Relaxed structures from a DFT study of O on C's site at the Lomer edge dislocation in C (Fd-3m)

They can include metastable forms and reference structures, such as a clean host or a free molecule. Learned potentials proposed many of the starting structures, and made any amorphous part.

The defect in the dipole's cell (C559O), relaxed in r2SCAN:
560
Lattice="12.608 -12.6352 -1.2587 12.6073 12.6352 1.2585 0 0 10.0687" pbc="T T T"
C 12.606 -11.271 -0.001
C 13.98 -10.377 -0.001
C 11.468 -10.335 -0.001
C 12.907 -7.666 -0.001
C 15.444 -7.686 -0.001
C 7.975 -7.568 0
C 10.435 -7.632 0
C 11.686 -6.758 -0.001
C 14.189 -6.77 -0.001
C 16.75 -6.78 -0.001
C 6.723 -6.734 -0.001
C 9.223 -6.741 -0.001
C 5.484 -4.228 0
C 7.965 -4.231 0
C 10.401 -4.133 0
C 12.867 -4.07 -0.001
C 15.411 -4.032 -0.001
C 18.015 -3.97 -0.001
C 20.64 -3.972 -0.001
C 6.725 -3.432 0
C 4.315 -3.299 0
C 9.137 -3.305 0
C 11.559 -3.191 0
C 14.064 -3.148 -0.001
C 16.648 -3.087 -0.001
C 22.01 -3.091 -0.002
C 19.329 -2.998 -0.001
C 5.929 -0.844 0
C 7.526 -0.849 0
C 0.984 -0.466 0.001
C 3.506 -0.534 0.002
C 9.952 -0.548 0
C 12.464 -0.473 0
C 14.998 -0.423 -0.001
C 23.662 -0.425 -0.001
C 17.605 -0.31 -0.001
C 21.053 -0.312 -0.001
C 12.466 -12.157 1.257
C 14.064 -9.483 1.258
C 11.558 -9.443 1.258
C 12.866 -8.562 1.258
C 15.411 -8.599 1.258
C 10.399 -8.502 1.258
C 6.723 -5.899 1.258
C 9.224 -5.894 1.258
C 11.686 -5.875 1.258
C 14.189 -5.862 1.258
C 16.751 -5.851 1.258
C 19.327 -5.847 1.258
C 5.471 -5.064 1.258
C 7.977 -5.066 1.258
C 10.436 -5.003 1.258
C 12.908 -4.967 1.258
C 15.444 -4.945 1.258
C 18.033 -4.904 1.258
C 6.725 -2.624 1.258
C 4.381 -2.433 1.258
C 9.071 -2.439 1.258
C 11.47 -2.298 1.258
C 13.979 -2.253 1.258
C 16.582 -2.183 1.258
C 22.077 -2.186 1.258
C 19.329 -2.074 1.258
C 5.641 -1.672 1.258
C 7.812 -1.677 1.258
C 3.322 -1.425 1.258
C 10.132 -1.435 1.258
C 12.606 -1.36 1.258
C 15.14 -1.307 1.258
C 23.52 -1.309 1.258
C 17.773 -1.186 1.258
C 20.885 -1.189 1.258
C 5.172 1.195 1.258
C 8.275 1.183 1.26
C 2.535 1.316 1.258
C 10.91 1.307 1.259
C 13.445 1.362 1.258
C 15.919 1.437 1.258
C 22.738 1.434 1.258
C 18.242 1.677 1.258
C 20.414 1.675 1.258
C 6.713 2.074 1.259
C 3.975 2.189 1.258
C 9.46 2.177 1.261
C 12.07 2.254 1.258
C 14.58 2.302 1.258
C 16.981 2.442 1.257
C 21.675 2.438 1.258
C 19.329 2.626 1.258
C 5.423 4.907 1.258
C 8.011 4.902 1.259
C 10.598 4.941 1.257
C 13.138 4.971 1.255
C 15.613 5.008 1.257
C 18.076 5.069 1.258
C 6.717 5.848 1.258
C 9.294 5.851 1.258
C 11.858 5.865 1.252
C 14.361 5.881 1.256
C 16.828 5.897 1.258
C 15.657 8.509 1.259
C 10.638 8.598 1.256
C 13.187 8.571 1.257
C 11.988 9.487 1.257
C 14.501 9.454 1.26
C 12.607 -11.271 2.516
C 13.98 -10.377 2.516
C 11.469 -10.335 2.516
C 12.907 -7.666 2.517
C 15.444 -7.686 2.516
C 7.975 -7.568 2.517
C 10.435 -7.632 2.517
C 11.686 -6.758 2.517
C 14.189 -6.77 2.516
C 16.75 -6.78 2.516
C 6.723 -6.734 2.517
C 9.223 -6.741 2.517
C 5.484 -4.228 2.516
C 7.965 -4.231 2.516
C 10.401 -4.133 2.516
C 12.867 -4.07 2.517
C 15.411 -4.032 2.516
C 18.015 -3.97 2.516
C 20.64 -3.972 2.517
C 6.725 -3.432 2.516
C 4.315 -3.299 2.516
C 9.137 -3.305 2.516
C 11.56 -3.191 2.517
C 14.064 -3.148 2.516
C 16.648 -3.087 2.516
C 22.01 -3.091 2.518
C 19.329 -2.998 2.516
C 7.526 -0.851 2.516
C 5.929 -0.844 2.516
C 0.984 -0.466 2.515
C 3.506 -0.534 2.514
C 9.952 -0.549 2.516
C 12.465 -0.473 2.517
C 14.998 -0.423 2.517
C 23.662 -0.425 2.517
C 17.605 -0.31 2.517
C 21.053 -0.312 2.517
C 5.004 0.317 2.515
C 8.444 0.307 2.516
C 2.397 0.432 2.515
C 11.053 0.424 2.517
C 13.587 0.475 2.516
C 16.099 0.55 2.517
C 22.558 0.547 2.517
C 18.527 0.85 2.517
C 20.128 0.848 2.517
C 6.717 2.998 2.517
C 4.04 3.093 2.517
C 9.396 3.085 2.517
C 11.984 3.15 2.517
C 14.49 3.195 2.517
C 16.914 3.308 2.517
C 21.742 3.304 2.516
C 19.328 3.435 2.516
C 5.406 3.973 2.517
C 8.028 3.969 2.517
C 10.634 4.033 2.517
C 13.182 4.074 2.517
C 15.649 4.137 2.517
C 18.087 4.233 2.516
C 20.57 4.232 2.516
C 16.829 6.744 2.516
C 9.295 6.78 2.517
C 11.858 6.771 2.517
C 14.364 6.764 2.517
C 15.617 7.637 2.516
C 8.015 7.73 2.517
C 10.604 7.687 2.517
C 13.142 7.668 2.517
C 14.589 10.345 2.517
C 12.074 10.383 2.517
C 13.45 11.28 2.517
C 12.468 -12.157 3.775
C 14.064 -9.483 3.775
C 11.558 -9.443 3.775
C 12.866 -8.562 3.775
C 15.41 -8.599 3.775
C 10.399 -8.502 3.775
C 6.724 -5.899 3.775
C 9.224 -5.894 3.775
C 11.686 -5.875 3.775
C 14.189 -5.862 3.775
C 16.75 -5.851 3.775
C 19.324 -5.848 3.775
C 5.473 -5.064 3.775
C 7.978 -5.066 3.775
C 10.437 -5.003 3.775
C 12.908 -4.967 3.775
C 15.444 -4.945 3.775
C 18.031 -4.904 3.775
C 6.727 -2.623 3.775
C 4.385 -2.43 3.773
C 9.072 -2.439 3.775
C 11.47 -2.298 3.775
C 13.979 -2.253 3.775
C 16.581 -2.183 3.775
C 22.078 -2.189 3.777
C 19.329 -2.075 3.775
C 5.644 -1.671 3.774
C 7.812 -1.676 3.775
C 3.329 -1.418 3.769
C 10.133 -1.435 3.775
C 12.606 -1.36 3.775
C 15.14 -1.307 3.775
C 23.522 -1.309 3.777
C 17.773 -1.187 3.775
C 20.886 -1.19 3.776
C 5.171 1.194 3.774
C 8.275 1.182 3.773
C 2.536 1.316 3.774
C 10.91 1.307 3.774
C 13.445 1.362 3.775
C 15.919 1.437 3.775
C 22.738 1.434 3.775
C 18.242 1.677 3.775
C 20.414 1.675 3.775
C 6.713 2.073 3.774
C 3.975 2.188 3.775
C 9.46 2.177 3.772
C 12.07 2.254 3.775
C 14.58 2.302 3.776
C 16.981 2.442 3.776
C 21.675 2.438 3.775
C 19.329 2.626 3.775
C 5.423 4.907 3.775
C 8.011 4.902 3.775
C 10.598 4.941 3.776
C 13.138 4.971 3.778
C 15.613 5.008 3.776
C 18.076 5.069 3.775
C 6.717 5.847 3.775
C 9.294 5.851 3.775
C 11.858 5.865 3.781
C 14.361 5.881 3.777
C 16.828 5.897 3.775
C 15.657 8.509 3.774
C 10.638 8.598 3.778
C 13.187 8.571 3.776
C 11.988 9.487 3.776
C 14.501 9.454 3.773
C 12.607 -11.271 5.034
C 13.98 -10.377 5.034
C 11.469 -10.335 5.034
C 12.907 -7.666 5.034
C 15.443 -7.686 5.033
C 7.976 -7.568 5.034
C 10.435 -7.632 5.034
C 11.686 -6.758 5.034
C 14.188 -6.77 5.034
C 16.748 -6.781 5.033
C 6.724 -6.734 5.034
C 9.224 -6.741 5.034
C 5.49 -4.227 5.033
C 7.967 -4.23 5.034
C 10.401 -4.133 5.034
C 12.867 -4.07 5.034
C 15.41 -4.032 5.034
C 18.013 -3.971 5.034
C 20.636 -3.976 5.035
C 6.729 -3.431 5.033
C 4.322 -3.295 5.032
C 9.138 -3.305 5.034
C 11.56 -3.191 5.034
C 14.064 -3.148 5.034
C 16.647 -3.087 5.033
C 22.016 -3.096 5.037
C 19.329 -2.999 5.033
C 5.929 -0.844 5.033
C 7.526 -0.849 5.033
C 0.987 -0.464 5.033
C 3.506 -0.534 5.032
C 9.952 -0.548 5.033
C 12.464 -0.473 5.034
C 14.998 -0.423 5.034
C 23.663 -0.424 5.034
C 17.605 -0.31 5.034
C 21.053 -0.313 5.034
C 5.004 0.316 5.033
C 8.445 0.309 5.033
C 2.397 0.433 5.033
C 11.053 0.424 5.033
C 13.587 0.475 5.034
C 16.099 0.55 5.034
C 22.559 0.547 5.034
C 18.528 0.85 5.034
C 20.129 0.848 5.034
C 6.715 2.997 5.032
C 4.04 3.092 5.033
C 9.391 3.075 5.026
C 11.98 3.147 5.033
C 14.488 3.195 5.035
C 16.913 3.309 5.035
C 21.742 3.305 5.034
C 19.328 3.434 5.034
C 5.404 3.973 5.033
C 8.024 3.965 5.031
C 10.619 4.013 5.025
C 13.178 4.075 5.037
C 15.646 4.139 5.035
C 18.087 4.233 5.034
C 20.57 4.232 5.034
C 16.831 6.745 5.033
C 9.291 6.777 5.034
C 14.365 6.769 5.038
C 15.622 7.64 5.033
C 8.013 7.728 5.034
C 10.605 7.684 5.038
C 12.078 10.384 5.032
C 14.607 10.365 5.021
C 13.456 11.286 5.031
C 11.853 6.767 5.051
C 13.147 7.672 5.051
C 13.243 8.66 6.221
C 12.468 -12.157 6.293
C 14.064 -9.483 6.292
C 11.558 -9.443 6.292
C 12.866 -8.562 6.292
C 15.41 -8.599 6.292
C 10.399 -8.502 6.292
C 6.73 -5.898 6.292
C 9.226 -5.894 6.292
C 11.687 -5.875 6.292
C 14.188 -5.862 6.292
C 16.746 -5.851 6.292
C 19.312 -5.847 6.292
C 5.483 -5.062 6.292
C 7.981 -5.066 6.292
C 10.437 -5.003 6.292
C 12.908 -4.967 6.292
C 15.442 -4.945 6.292
C 18.025 -4.906 6.292
C 6.727 -2.623 6.292
C 4.385 -2.43 6.292
C 9.072 -2.439 6.292
C 11.47 -2.298 6.292
C 13.979 -2.253 6.292
C 16.581 -2.183 6.292
C 22.079 -2.19 6.292
C 19.33 -2.075 6.292
C 5.644 -1.67 6.292
C 7.813 -1.675 6.292
C 3.327 -1.419 6.292
C 10.133 -1.435 6.292
C 12.606 -1.36 6.292
C 15.139 -1.307 6.292
C 23.523 -1.31 6.292
C 17.773 -1.187 6.292
C 20.886 -1.191 6.292
C 5.171 1.194 6.292
C 8.276 1.183 6.292
C 2.536 1.316 6.292
C 10.909 1.307 6.292
C 13.444 1.362 6.292
C 15.918 1.437 6.292
C 22.739 1.435 6.292
C 18.242 1.677 6.292
C 20.415 1.675 6.292
C 6.714 2.074 6.292
C 3.975 2.188 6.292
C 9.461 2.178 6.291
C 12.069 2.253 6.292
C 14.58 2.302 6.293
C 16.981 2.442 6.293
C 21.675 2.438 6.292
C 19.329 2.626 6.292
C 5.42 4.906 6.292
C 8.004 4.9 6.29
C 10.579 4.911 6.27
C 13.124 4.974 6.298
C 15.611 5.012 6.297
C 18.076 5.069 6.292
C 6.711 5.846 6.292
C 9.279 5.843 6.288
C 11.813 5.838 6.305
C 14.347 5.896 6.298
C 16.83 5.899 6.292
C 15.67 8.516 6.286
C 10.644 8.583 6.302
C 11.998 9.485 6.302
C 14.526 9.483 6.272
C 20.636 -3.976 7.55
C 22.015 -3.096 7.548
C 12.607 -11.271 7.551
C 13.98 -10.377 7.551
C 11.469 -10.335 7.551
C 12.907 -7.666 7.551
C 15.443 -7.686 7.551
C 7.976 -7.568 7.551
C 10.435 -7.632 7.551
C 11.686 -6.758 7.551
C 14.188 -6.77 7.551
C 16.748 -6.78 7.551
C 6.724 -6.734 7.551
C 9.224 -6.741 7.551
C 5.49 -4.227 7.552
C 7.967 -4.23 7.551
C 10.401 -4.133 7.551
C 12.866 -4.07 7.551
C 15.41 -4.032 7.551
C 18.013 -3.971 7.551
C 6.729 -3.431 7.552
C 4.322 -3.295 7.553
C 9.138 -3.304 7.551
C 11.56 -3.191 7.551
C 14.064 -3.148 7.551
C 16.647 -3.087 7.551
C 19.329 -2.999 7.551
C 5.929 -0.844 7.551
C 7.527 -0.849 7.551
C 0.987 -0.464 7.552
C 3.506 -0.534 7.553
C 9.952 -0.548 7.551
C 12.464 -0.473 7.551
C 14.998 -0.423 7.551
C 23.663 -0.424 7.55
C 17.605 -0.31 7.551
C 21.053 -0.313 7.55
C 5.004 0.317 7.552
C 8.445 0.309 7.551
C 2.397 0.433 7.552
C 11.052 0.424 7.551
C 13.586 0.475 7.551
C 16.099 0.55 7.551
C 22.559 0.547 7.55
C 18.528 0.85 7.551
C 20.129 0.848 7.551
C 6.716 2.998 7.551
C 4.04 3.092 7.551
C 9.394 3.078 7.551
C 11.98 3.145 7.551
C 14.487 3.195 7.551
C 16.914 3.308 7.551
C 21.742 3.305 7.551
C 19.328 3.435 7.551
C 5.404 3.973 7.551
C 8.025 3.967 7.551
C 10.624 4.018 7.551
C 13.177 4.074 7.551
C 15.647 4.138 7.551
C 18.087 4.233 7.551
C 20.57 4.232 7.551
C 11.627 6.59 7.551
C 16.851 6.747 7.551
C 9.257 6.779 7.551
C 14.445 6.76 7.551
C 10.588 7.643 7.551
C 15.652 7.645 7.551
C 7.99 7.723 7.551
O 13.363 7.857 7.551
C 12.082 10.385 7.551
C 14.602 10.362 7.551
C 13.457 11.287 7.551
C 12.466 -12.157 8.81
C 14.064 -9.483 8.81
C 11.558 -9.443 8.81
C 12.865 -8.562 8.81
C 15.41 -8.599 8.81
C 10.399 -8.502 8.81
C 6.724 -5.899 8.81
C 9.224 -5.894 8.81
C 11.686 -5.875 8.81
C 14.189 -5.862 8.81
C 16.75 -5.851 8.81
C 19.325 -5.848 8.81
C 5.473 -5.064 8.81
C 7.978 -5.066 8.81
C 10.437 -5.003 8.81
C 12.908 -4.967 8.81
C 15.444 -4.945 8.81
C 18.031 -4.904 8.81
C 6.727 -2.623 8.81
C 4.385 -2.43 8.812
C 9.072 -2.439 8.81
C 11.47 -2.298 8.81
C 13.979 -2.253 8.809
C 16.581 -2.183 8.809
C 22.078 -2.189 8.807
C 19.329 -2.075 8.809
C 5.644 -1.67 8.811
C 7.813 -1.675 8.81
C 3.329 -1.418 8.816
C 10.133 -1.435 8.81
C 12.606 -1.36 8.81
C 15.139 -1.307 8.809
C 23.522 -1.309 8.808
C 17.773 -1.187 8.809
C 20.886 -1.19 8.808
C 5.171 1.194 8.81
C 8.276 1.183 8.81
C 2.536 1.316 8.81
C 10.909 1.307 8.81
C 13.444 1.362 8.81
C 15.918 1.437 8.809
C 22.738 1.434 8.809
C 18.242 1.677 8.809
C 20.414 1.675 8.809
C 6.714 2.074 8.81
C 3.975 2.188 8.81
C 9.461 2.178 8.811
C 12.069 2.253 8.81
C 14.58 2.302 8.809
C 16.981 2.442 8.809
C 21.675 2.438 8.809
C 19.329 2.626 8.809
C 5.42 4.906 8.81
C 8.004 4.9 8.812
C 10.579 4.911 8.831
C 13.124 4.974 8.804
C 15.611 5.012 8.805
C 18.076 5.069 8.81
C 6.711 5.846 8.81
C 9.279 5.843 8.814
C 11.813 5.838 8.797
C 14.347 5.896 8.804
C 16.83 5.899 8.809
C 15.67 8.516 8.815
C 10.644 8.583 8.8
C 11.998 9.485 8.8
C 14.526 9.483 8.829
C 13.243 8.66 8.881
C 5.004 0.317 10.07
C 8.445 0.309 10.069
C 2.397 0.433 10.069
C 11.052 0.424 10.069
C 13.587 0.475 10.068
C 16.099 0.55 10.068
C 22.558 0.547 10.068
C 18.528 0.85 10.068
C 20.128 0.848 10.068
C 6.716 2.998 10.069
C 4.04 3.093 10.069
C 9.391 3.075 10.076
C 11.98 3.147 10.069
C 14.488 3.195 10.067
C 16.913 3.309 10.067
C 21.742 3.304 10.068
C 19.329 3.434 10.068
C 5.404 3.973 10.069
C 8.024 3.965 10.07
C 10.619 4.013 10.077
C 13.178 4.075 10.064
C 15.646 4.139 10.067
C 18.087 4.233 10.068
C 20.57 4.232 10.068
C 16.831 6.745 10.069
C 9.291 6.777 10.068
C 11.853 6.767 10.051
C 14.365 6.769 10.064
C 15.622 7.64 10.069
C 8.013 7.728 10.068
C 10.605 7.684 10.064
C 13.147 7.672 10.051
C 12.078 10.384 10.07
C 14.607 10.365 10.081
C 13.456 11.286 10.071
